Simulation summary

SrPbHf2O6 in Pmm2, No. 25, +1.5% biaxial strain parallel to (001)
functional: DFT (PBE)
volume: 14.7 Å³/atom

WSi in Cmmm, No. 65
functional: DFT (PBEsol)
volume: 14.2 Å³/atom

zinc blende Si0.5Ge0.5 in F-43m, No. 216
functional: GFN1-xTB (tight binding)
volume: 23.1 Å³/atom

SrZn2N2 in P-3m1, No. 164
functional: SevenNet-0 (machine-learned potential)
volume: 13.8 Å³/atom